Simulation summary

| compound | system | method | remark | d_min(Cl-Al) at the Cl solute [Å] | d_min(Cl-Cu) at the Cl solute [Å] | Bader charge on the Cl solute atom [e] | Voronoi cell volume of the Cl solute [Å^3] |
|---|---|---|---|---|---|---|---|
| Cl at the coincidence interface of Cu(111) with Al-terminated wurtzite AlN(0001) | most stable site, one solute atom per 0.72 nm², matched at 13:9 surface cells, rotated by 13.9°, AlN strained by -2.2% and -2.2% | DFT-r2SCAN | an idealized interface, with no sites tried inside the AlN | 2.24 | 2.62 | -0.78 | 15.0 |